Computed values

r²SCAN+rVV10 run on a single P adatom on Al(111) finished: closest Al separation at the energetically most favourable adsorption site = 2.34 Å, z_ad − z_top(clean) at the lowest-energy site = 1.64 Å, absolute value of the Hirshfeld-projected spin moment on the adatom, most stable site = 0.00 Bohr magnetons, E_hcp − E_fcc = 0.186 eV